Calculated properties

Within r2SCAN+rVV10 on rev-vdW-DF2 geometries, an ordered monolayer of the thiol C6HF5S (R-SH → RS* + H*, R = pentafluorophenyl, H* on a surface anion) on bare (-111) surface of the monoclinic polymorph of ZrO<sub>2</sub> (packing density 3.38 molecules/nm², 3 per supercell) (remark: this kind of calculation missed its lab check; such changes were mostly too negative) is found to have a work function change upon coating (vacuum level shift, no band bending) of 0.97 eV.
Within PBEsol on r2SCAN geometries, germanium diffusion by exchange with a vacancy in IrSi (iridium monosilicide) (#62) (at a Si lattice site with a paired Si vacancy, cell axes ordered b < a < c, rich limits bounded by the pure elements or by spontaneously forming vacancies, no competing compounds included) (remark: the same calculation in r2SCAN missed its lab check; diffusion in real samples may be far faster) is found to have a diffusion activation energy at the equilibrium vacancy concentration under Ir-rich conditions of 3.40 eV and a diffusion activation energy at the equilibrium vacancy concentration under Si-rich conditions of 4.86 eV.
Within r2SCAN with HSE06 band edges, a Mn<sub>Hf</sub> center in HfZrO<sub>4</sub> (HZO) (#2) (ordered alloy) (remark: a further charge may be stable; this method missed its lab check) is found to have a minimum stable charge q<sub>min</sub> of -2 e.
Within r2SCAN, osmium on a zirconium site at an I2-type (0001) stacking fault in Zr (zirconium) (#194) (remark: this method missed its lab check; a lower structure may be missing; may be too low, as whole planes slid) is found to have a Δγ per 1% of sites (dilute random solution estimate) of -7.8 mJ/m².
Al on Si's site with added H near the interface of nitrided SiO2 on 4H-SiC(11-20) (d = 2.1 Å into 4H-SiC from interface 1) was studied in HISS (remark: one site in one model; its depth differs with its charge; not checked against measurements), where its binding energy of H relative to a free H atom (positive if bound), charge state 0 before and after binding equals 4.46 eV, its energy required to remove the bound H as a free atom when the Fermi level lies at the 4H-SiC valence band maximum (VBM) equals 4.46 eV, its energy released on binding a free H atom with the Fermi level in the middle of the 4H-SiC band gap equals 3.10 eV and its energy released on binding a free H atom with the Fermi level at the bottom of the 4H-SiC conduction band equals 1.26 eV.
Within r2SCAN with half a core hole, a hydroxyl's O at interstitial H (charge +1) in amorphous In-Ga-Zn oxide (In:Ga:Zn = 3:1:2) (remark: such values missed their lab check; a learned potential made the glass; some sites aren't minima in HSE06; some sites include a lasting rearrangement of the glass) is found to have an arithmetic mean of the oxygen K-edge onsets of 29 sites (defined at 0.25 Mb, 1 eV spectral broadening, energy axis calibrated with the measured ZnO peak) of 533.50 eV, an O K-edge onset (σ = 0.25 Mb, 1 eV broadening, calibrated to expt. ZnO peak, min. of 29 sites) of 532.54 eV, a 29-site maximum of the O K-shell photoabsorption threshold E<sub>th</sub> (0.25 Mb crossing, 1 eV smearing, calibrated to the experimental ZnO peak position) of 534.56 eV, a 1σ scatter of the O K-edge XAS onset over 29 sites of 0.46 eV, a mean O K-edge absorption onset over the 3 sites bonded to 2 In (cross-section threshold 0.25 Mb, 1 eV broadening, calibrated to the measured ZnO peak) of 533.41 eV and a mean O K-edge absorption threshold energy over the 9 sites coordinated to 2 In and 1 Zn (defined at 0.25 Mb, 1 eV broadening, energy axis calibrated on the measured ZnO peak) of 533.45 eV.
Within DD-r2SCAN, C on O's site next to a vacancy of O in α-quartz SiO2 (P3221) (net spin 0 μB at charge +2 and 1 μB at charge +1) (remark: an unsure charge correction; such values missed their lab check) is found to have an emission bandwidth at 0 K for electron capture by a center of charge +2 of 0.69 eV and a spectral width of the emission at T = 0 K (h⁺ capture, initial q = +1) of 0.63 eV.
Within r2SCAN+rVV10//rev-vdW-DF2, the reaction Mo(CH2CHCH2)Cp(CO)2* + O* → Mo(CH2CHCH)Cp(CO)2* + OH* on Mo(110) precovered with 4.6 O per nm² (periodic surface cell of 1.75 square nanometres) (remark: the same calculation in rev-vdW-DF2 missed its lab check on clean surfaces' barriers; the clean surface's cell may differ in width; it binds differently on the clean surface) is found to have a difference in gas-referenced transition-state energy between the covered and clean surfaces (covered − clean) of 0.26 eV.
Within HSE06 on r2SCAN geometries, an O atom (bonded to 1 In and 3 Zn at 1.95 to 2.16 Å) in amorphous In-Ga-Zn oxide (In:Ga:Zn = 1:3:6) (defect-free, quenched sample 5) (remark: such values missed their lab check; a learned potential made the glass) is found to have a C_Q(¹⁷O) of 2.16 MHz.
Within RPBE//rev-vdW-DF2, Hf(NH2)Cp adsorbed on Hf/N-terminated HfN(100) (remark: the same calculation in rev-vdW-DF2 missed its lab check) is found to have a formation energy ΔE<sub>f</sub> with respect to solid hafnium and gaseous CH<sub>4</sub>, NH<sub>3</sub> and H<sub>2</sub> of 4.79 eV.
a V_O + NH complex near the a-SiO<sub>2</sub>/a-InGaZnO<sub>4</sub> interface (distance from interface 1 into the amorphous InGaZnO<sub>4</sub>: 2.2 Å) was studied in r2SCAN (remark: one site in one model; a lower structure may be missing; includes a wider rearrangement of the stack; not checked against measurements), where its binding energy with respect to a gas-phase NH radical, positive when bound, with charge q = +2 before and after equals 2.43 eV.
One N2 molecule in non-crystalline HfAl<sub>2</sub>O<sub>5</sub> (at the transition state in the bottleneck of one simulation cell, centered 1.89 Å from the nearest atom of the unperturbed glass, shortest contact N···O 2.03 Å) was studied in r2SCAN+rVV10 (remark: a learned potential made the glass; for the intact gas, which may also react with the glass; the gas reacts beyond the saddle; the gas is partly an ion, which semilocal DFT favours; a lower path may be missing), where its harmonic wavenumber ν̃ of the highest-frequency guest mode in a rigid glass matrix equals 2230 cm⁻¹, its 2nd highest harmonic normal-mode frequency of the gas species with the glass network fixed equals 630 cm⁻¹, its 3rd highest harmonic vibrational wavenumber of the guest in the rigid glass equals 500 cm⁻¹, its 4th highest harmonic vibrational wavenumber of the guest in the rigid glass equals 390 cm⁻¹ and its 5th highest harmonic vibrational wavenumber of the guest in the rigid glass equals 300 cm⁻¹.
adsorbed layer of H atoms on Al-terminated Ni<sub>2</sub>Al<sub>3</sub>(10-11) (periodic surface cell of 1.21 square nanometres) was studied in rev-vdW-DF2 (remark: lies above a mixture of thinner and denser layers in rev-vdW-DF2), where its work function at a coverage of 6.6 per nm² equals 4.89 eV, its work function at a coverage of 8.3 per nm² equals 4.38 eV and its mean atoms-in-molecules (Bader) net charge per adsorbate at 8.3 per square nanometre equals -0.80 e.
wurtzite-structure AlN with 33.3% of its cation sites occupied by Y (biaxially strained (-2%) (0001) film, single Al<sub>32</sub>Y<sub>16</sub>N<sub>48</sub> SQS, coherent polarization reversal through the layered hexagonal phase) was studied in r2SCAN (remark: not checked against measurements), where its polarisation switching barrier equals 435.6 meV per formula unit and its total energy change on polarization reversal with the dopant configuration frozen equals 3.0 meV per formula unit.
Within binary-encounter-Bethe (BEB) theory on G0W0 levels//ωB97X-D3(BJ), gaseous PHF2 (name: difluorophosphine) (remark: this method missed its lab check) is found to have a maximum total ionisation cross section by electron impact of 5.57 Å².
Within r2SCAN, fcc Cu Σ5(310)[001] STGB (Ru on a host site at the boundary) (0.20 nm² of boundary per Ru atom, tensile test along the boundary normal at T = 0 K, in-plane lattice constants held fixed, 40-site bicrystal, shortest in-plane dimension 3.6 Å, boundary separation 12 Å) (remark: not checked against measurements; usually a few % past an instability) is found to have an ideal tensile strength (ITS, max. normal stress) of 18.7 GPa.
Na on C's site in 3C-SiC (F-43m) (charge +3, Na relaxed off the site) was studied in r2SCAN + T-matrix (remark: not checked against measurements; the defect's scattering is probably a little low; a charged defect's resonance can depend on the cell's size; rough, as an atom is too loosely held to be harmonic), where its f<sub>res</sub>,min from the phonon scattering phase shifts, sharp or broad resonance equals 1.9 THz.
the gas-phase dissociation Ti(CH2Ph)Cl3⁻ → Ti(CH2Ph)Cl2⁻ + Cl was studied in ωB97M-V//ωB97X-D3(BJ) (remark: not checked against measurements), where its D(0 K) equals 4.79 eV.
heavily Mn-doped 4H-SiC (P6_3mc) with 6.25% substitution on the C sublattice (3.0×10²¹ cm⁻³) (ordered neutral dopant array, h-type site with 4 silicon neighbours, undoped r2SCAN cell, mirror (m) site symmetry, no spin-orbit coupling) was studied in TASK on r2SCAN geometries (remark: not checked against measurements; another form is close in energy, and other methods may prefer it), where its computed centroid of the lowest minority-spin in-gap impurity band above the VBM equals 0.27 eV, its computed bottom of the lowest in-gap impurity band (minority spin) above the VBM equals -0.16 eV, its computed upper edge of the lowest impurity band for minority spin in the forbidden gap relative to the valence-band top equals 0.59 eV, its electron filling of the lowest-energy minority-spin impurity band in the bandgap equals 100 %, its Mn contribution to the lowest impurity band within the band gap, minority-spin channel equals 47 % and its proportion of the lowest in-gap impurity band localised on the neighbours of Mn (minority spin) equals 24 %.
polar orthorhombic Hf<sub>0.5</sub>Zr<sub>0.5</sub>O<sub>2</sub> (space group 29) with cation-site Ba at 6.25% and compensating O vacancies on 3.12% of the O sublattice (uniform cation-plane-crossing switching path through Pbcm (oxygen crosses), (111) film, ε<sub>biax</sub> = -2%, one quasirandom Hf<sub>15</sub>Zr<sub>15</sub>Ba<sub>2</sub>O<sub>62</sub> cell) was studied in PBEsol (remark: not checked against measurements), where its polarisation switching barrier equals 109.6 meV per formula unit, its total energy change on polarization reversal with the dopant configuration frozen equals -3.7 meV per formula unit and its ½ΔP on switching, c-axis component equals 58.9 μC cm⁻².
Randomly placed Ge atoms on Al sites in NiAl (Pm-3m) (6.1 per 100 lattice sites, or 12% of the Al sites) was studied in LDA on PBEsol geometries, where its electronic density of states at the Fermi energy, N(E<sub>F</sub>) equals 0.39 states/(eV atom).
Lithium diffusion by exchange with a vacancy in RuTi (#221) (Ti-site substitutional–vacancy pair, vacancy also on the Ti site) was studied in RPBE on r2SCAN geometries (remark: not checked against measurements; an upper bound; activation energies built on it missed their lab check), where its barrier to long-range 3D migration equals 2.46 eV and its energy of the highest solute–vacancy exchange transition state above the lowest-energy solute–vacancy pair equals 1.40 eV.
antipolar orthorhombic (Pbca) ZrO2 with N on 3.12% of the anion sites and compensating vacancies on 1.56% of the O sites (clamped to the polar phase's (001) plane at 0% biaxial strain, in its own lowest orientation, Zr32O61N2 cell) was studied in LDA (remark: not checked against measurements), where its total energy relative to the ferroelectric orthorhombic (Pca2_1) film equals -8.8 meV per formula unit.
An ordered monolayer of the silanetriol C11H24O3Si (O-H* + R-Si(OH)3 → O-Si(OH)2R* + H2O, R = undec-10-enyl) on hydroxylated α-Al2O3(0001), with 15.3 bridging OH per nm² was studied in r2SCAN+rVV10 on rev-vdW-DF2 geometries (remark: not checked against measurements; the silanes aren't cross-linked; a small difference, which magnifies errors), where its differential reaction energy per molecule from 3.41 to 5.11 molecules/nm² (negative = favorable) equals -0.1 eV.